Computed values

We ran HSE06 + SOC on the aluminum phosphide/GaP<sub>0.125</sub>As<sub>0.875</sub> heterojunction grown on GaP(110) and found that its conduction band lineup (GaP0.125As0.875 measured from AlP) is 0.338 eV, its valence band lineup (AlP measured from GaP0.125As0.875) is -1.29 eV, its computed energy gap of AlP is 2.19 eV and its computed energy gap of GaP0.125As0.875 is 1.24 eV.
We ran HSE06 + SOC on the Ge<sub>0.15625</sub>Si<sub>0.84375</sub>/Sn<sub>0.0625</sub>Si<sub>0.9375</sub> heterojunction grown on Si<sub>0.75</sub>Ge<sub>0.25</sub>(001) and found that its conduction band lineup (Sn0.0625Si0.9375 measured from Ge0.15625Si0.84375) is 0.0109 eV, its valence band lineup (Ge0.15625Si0.84375 measured from Sn0.0625Si0.9375) is -0.0529 eV, its computed energy gap of Ge0.15625Si0.84375 is 1.01 eV and its computed energy gap of Sn0.0625Si0.9375 is 0.967 eV.
When In0.9375Ga0.0625As/AlAs0.25Sb0.75 on AlAs0.25Sb0.75(001) is calculated with HSE06 + SOC, the conduction band lineup (AlAs<sub>0.25</sub>Sb<sub>0.75</sub> measured from In<sub>0.9375</sub>Ga<sub>0.0625</sub>As) is 1.24 eV, the valence band lineup (In<sub>0.9375</sub>Ga<sub>0.0625</sub>As measured from AlAs<sub>0.25</sub>Sb<sub>0.75</sub>) is -0.0835 eV, the computed energy gap of In<sub>0.9375</sub>Ga<sub>0.0625</sub>As is 0.321 eV and the computed energy gap of AlAs<sub>0.25</sub>Sb<sub>0.75</sub> is 1.47 eV.
When BaSnO3/BiLuO3 on LaYO3(001) is calculated with a dielectric-dependent hybrid + SOC (remark: this method failed a lab check: barrier for electrons), the conduction band lineup (BiLuO<sub>3</sub> measured from BaSnO<sub>3</sub>) is 1.93 eV.
We ran HSE06 + SOC on the Ga<sub>0.125</sub>In<sub>0.875</sub>As/Al<sub>0.25</sub>In<sub>0.75</sub>P heterojunction grown on In<sub>0.625</sub>Al<sub>0.375</sub>As(001) and found that its conduction band lineup (Al0.25In0.75P measured from Ga0.125In0.875As) is 0.786 eV, its valence band lineup (Ga0.125In0.875As measured from Al0.25In0.75P) is 0.519 eV, its computed energy gap of Ga0.125In0.875As is 0.362 eV and its computed energy gap of Al0.25In0.75P is 1.67 eV.
We ran HSE06 + SOC on the indium arsenide/Al<sub>0.5625</sub>Ga<sub>0.4375</sub>As<sub>0.125</sub>Sb<sub>0.875</sub> heterojunction grown on InP(001) and found that its conduction band lineup (Al<sub>0.5625</sub>Ga<sub>0.4375</sub>As<sub>0.125</sub>Sb<sub>0.875</sub> measured from InAs) is 1.11 eV, its valence band lineup (InAs measured from Al<sub>0.5625</sub>Ga<sub>0.4375</sub>As<sub>0.125</sub>Sb<sub>0.875</sub>) is -0.393 eV, its computed energy gap of InAs is 0.319 eV and its computed energy gap of Al<sub>0.5625</sub>Ga<sub>0.4375</sub>As<sub>0.125</sub>Sb<sub>0.875</sub> is 1.03 eV.
We ran HSE06 + SOC on the Ga<sub>0.25</sub>In<sub>0.75</sub>As/AlSb<sub>0.375</sub>As<sub>0.625</sub> heterojunction grown on AlAs<sub>0.25</sub>Sb<sub>0.75</sub>(001) and found that its conduction band lineup (AlSb0.375As0.625 measured from Ga0.25In0.75As) is 0.972 eV, its valence band lineup (Ga0.25In0.75As measured from AlSb0.375As0.625) is 0.0359 eV, its computed energy gap of Ga0.25In0.75As is 0.319 eV and its computed energy gap of AlSb0.375As0.625 is 1.33 eV.
We ran HSE06 + SOC on the In<sub>0.6875</sub>Ga<sub>0.3125</sub>As<sub>0.8125</sub>P<sub>0.1875</sub>/aluminum arsenide heterojunction grown on In<sub>0.3125</sub>Al<sub>0.6875</sub>As<sub>0.9375</sub>P<sub>0.0625</sub>(001) and found that its conduction band lineup (AlAs measured from In<sub>0.6875</sub>Ga<sub>0.3125</sub>As<sub>0.8125</sub>P<sub>0.1875</sub>) is 0.608 eV, its valence band lineup (In<sub>0.6875</sub>Ga<sub>0.3125</sub>As<sub>0.8125</sub>P<sub>0.1875</sub> measured from AlAs) is 0.508 eV, its computed energy gap of In<sub>0.6875</sub>Ga<sub>0.3125</sub>As<sub>0.8125</sub>P<sub>0.1875</sub> is 0.687 eV and its computed energy gap of AlAs is 1.80 eV.
When the GaSb<sub>0.75</sub>As<sub>0.25</sub>/aluminum arsenide heterojunction grown on In<sub>0.3125</sub>Ga<sub>0.6875</sub>As(110) is calculated with HSE06 + SOC, the conduction band lineup (AlAs measured from GaSb0.75As0.25) is 0.0601 eV, the valence band lineup (GaSb0.75As0.25 measured from AlAs) is 1.36 eV, the computed energy gap of GaSb0.75As0.25 is 0.475 eV and the computed energy gap of AlAs is 1.90 eV.
When the Ga<sub>0.8125</sub>In<sub>0.1875</sub>Sb/In<sub>0.0625</sub>Al<sub>0.9375</sub>As<sub>0.5625</sub>Sb<sub>0.4375</sub> heterojunction grown on GaSb(001) is calculated with HSE06 + SOC, the conduction band lineup (In0.0625Al0.9375As0.5625Sb0.4375 measured from Ga0.8125In0.1875Sb) is 0.228 eV, the valence band lineup (Ga0.8125In0.1875Sb measured from In0.0625Al0.9375As0.5625Sb0.4375) is 0.631 eV, the computed energy gap of Ga0.8125In0.1875Sb is 0.425 eV and the computed energy gap of In<sub>0.0625</sub>Al<sub>0.9375</sub>As<sub>0.5625</sub>Sb<sub>0.4375</sub> is 1.28 eV.
When In0.375Ga0.625As0.625P0.375/In0.5Al0.3125Ga0.1875P on GaAs(001) is calculated with HSE06 + SOC, the conduction band lineup (In<sub>0.5</sub>Al<sub>0.3125</sub>Ga<sub>0.1875</sub>P measured from In<sub>0.375</sub>Ga<sub>0.625</sub>As<sub>0.625</sub>P<sub>0.375</sub>) is 0.355 eV, the valence band lineup (In<sub>0.375</sub>Ga<sub>0.625</sub>As<sub>0.625</sub>P<sub>0.375</sub> measured from In<sub>0.5</sub>Al<sub>0.3125</sub>Ga<sub>0.1875</sub>P) is 0.591 eV, the computed energy gap of In<sub>0.375</sub>Ga<sub>0.625</sub>As<sub>0.625</sub>P<sub>0.375</sub> is 1.25 eV and the computed energy gap of In<sub>0.5</sub>Al<sub>0.3125</sub>Ga<sub>0.1875</sub>P is 2.20 eV.
When the PbGe<sub>0.75</sub>Hf<sub>0.25</sub>O<sub>3</sub>/sodium antimonate heterojunction grown on SrTiO<sub>3</sub>(001) is calculated with a dielectric-dependent hybrid + SOC (remark: this method failed a lab check: barrier for electrons), the conduction band lineup (NaSbO3 measured from PbGe0.75Hf0.25O3) is -1.30 eV.
When the Ga<sub>0.4375</sub>In<sub>0.5625</sub>As/In<sub>0.625</sub>Al<sub>0.1875</sub>Ga<sub>0.1875</sub>As heterojunction grown on InP(001) is calculated with HSE06 + SOC, the conduction band lineup (In0.625Al0.1875Ga0.1875As measured from Ga0.4375In0.5625As) is 0.152 eV, the valence band lineup (Ga0.4375In0.5625As measured from In0.625Al0.1875Ga0.1875As) is 0.103 eV, the computed energy gap of Ga0.4375In0.5625As is 0.601 eV and the computed energy gap of In<sub>0.625</sub>Al<sub>0.1875</sub>Ga<sub>0.1875</sub>As is 0.856 eV.
We ran HSE06 + SOC on the Cd<sub>0.3125</sub>Zn<sub>0.6875</sub>Se/magnesium sulfide heterojunction grown on Zn<sub>0.75</sub>Cd<sub>0.25</sub>Se(001) and found that its conduction band lineup (MgS measured from Cd0.3125Zn0.6875Se) is 0.930 eV, its valence band lineup (Cd0.3125Zn0.6875Se measured from MgS) is 1.56 eV, its computed energy gap of Cd0.3125Zn0.6875Se is 1.91 eV and its computed energy gap of MgS is 4.40 eV.
We ran a dielectric-dependent hybrid + SOC on the β-Al<sub>0.5</sub>In<sub>0.25</sub>Ga<sub>1.25</sub>O<sub>3</sub>/β-AlGa<sub>0.75</sub>In<sub>0.25</sub>O<sub>3</sub> heterojunction grown on β-Ga<sub>2</sub>O<sub>3</sub>(001) and found that its conduction band lineup (β-AlGa0.75In0.25O3 measured from β-Al0.5In0.25Ga1.25O3) is 0.348 eV, its computed energy gap of β-Al<sub>0.5</sub>In<sub>0.25</sub>Ga<sub>1.25</sub>O<sub>3</sub> is 5.16 eV and its computed energy gap of β-AlGa0.75In0.25O3 is 5.71 eV.
When the InP<sub>0.6875</sub>As<sub>0.3125</sub>/Cd<sub>0.375</sub>Zn<sub>0.625</sub>Se heterojunction grown on InP(110) is calculated with HSE06 + SOC (remark: this method failed a lab check: barrier for electrons), the conduction band lineup (Cd0.375Zn0.625Se measured from InP0.6875As0.3125) is 0.0797 eV.